sodium disulfide (#160) (fixed NaSe cell) was studied in GW (G0W0 from HSE06), where its calculated smallest direct gap equals 3.521 eV. Within DD-RSH-CAM, silicon tetrachloride (#121) (fixed SiBr4 cell) is found to have a calculated smallest direct gap of 10.60 eV. Within MGGAC, Sb4Te4I3Cl (#8) is found to have a calculated smallest direct gap of 1.149 eV. GeBiTe3 (#148) (+3% [1-100] uniaxial strain) was studied in DD-r2SCANH, where its calculated smallest direct gap equals 0.764 eV. Within DD-RSH-CAM, PbAgAsO4 (#2) is found to have a calculated smallest direct gap of 4.793 eV. AuAg2K3Cl6 (#12) was studied in r2SCAN meta-GGA, where its calculated smallest direct gap equals 3.933 eV. Within DD-RSH-CAM, Cd2YSbO6 (#146) (fixed YCd2AsO6 cell) is found to have a calculated smallest direct gap of 5.369 eV. chalcopyrite CuGaTe2 (I-42d) (+3% uniaxial strain along [100]) was studied in optB88-vdW+U, where its calculated smallest direct gap equals 0.497 eV. Measurements on unstrained CuGaTe2 (chalcopyrite, I-42d) find a band gap of 1.24 eV (direct). AlBiTe3 (#11) was studied in r2SCAN meta-GGA, where its calculated smallest direct gap equals 0.397 eV. K2SCl6 (#12) was studied in HSE06 hybrid DFT, where its calculated smallest direct gap equals 3.142 eV. Within HSE06 hybrid DFT, AlInSc2N4 (#8) is found to have a calculated smallest direct gap of 2.647 eV. HgAg2Br2I2 (#1) ((010) biaxial strain, ε = +1.5%) was studied in revM11, where its calculated smallest direct gap equals 6.688 eV. Within HSE06 hybrid DFT, ScLiSe2 (#164) (fixed LiScS2 cell) is found to have a calculated smallest direct gap of 2.632 eV. Within HSE06 hybrid DFT, zinc metasilicate (#38) is found to have a calculated smallest direct gap of 4.862 eV. HfThCl8 (I-4m2) (+1% biaxial strain in the (110) plane) was studied in DFT (PBEsol), where its calculated smallest direct gap equals 3.308 eV. Within HSE06 hybrid DFT, silicon diselenide (#122) (P = 3 GPa) is found to have a calculated smallest direct gap of 2.986 eV. rock-salt barium oxide (#225) ((001) biaxial strain, ε = -1.2%) was studied in EV93, where its calculated smallest direct gap equals 2.384 eV. Experiment gives unstrained BaO (NaCl type, Fm-3m) a smallest direct gap of 3.98 eV (single crystal, 2 K, direct gap at X point). Within HSE06 hybrid DFT, Mg2Zn2SeTe3 (#160) (uniaxially strained by +2% along [11-20], zero transverse strain) is found to have a calculated smallest direct gap of 2.286 eV, an energy relative to the unstrained cell of 2.686 meV/atom and a uniaxial stress, positive in tension of 1.435 GPa. Within HSE06 hybrid DFT, sodium hydrogen selenide (#11) is found to have a calculated smallest direct gap of 3.520 eV. Within rSCAN, B3N2P (I-4m2) (at 20 GPa) is found to have a calculated smallest direct gap of 1.852 eV. chalcopyrite copper aluminum diselenide (+2% (100) biaxial strain, out-of-plane dimension fixed) was studied in HSE06 hybrid DFT, where its calculated smallest direct gap equals 2.109 eV. When unstrained CuAlSe2 (chalcopyrite, I-42d) is measured, the band gap is 2.71 eV. Sr2ScNbO6 (C2/m) was studied in TASK, where its calculated smallest direct gap equals 4.058 eV. Within HSE12, InYN2 (#122) is found to have a calculated smallest direct gap of 2.984 eV. ordered Mg0.2Cd0.8Se (#82) was studied in HSEsol, where its calculated smallest direct gap equals 1.750 eV.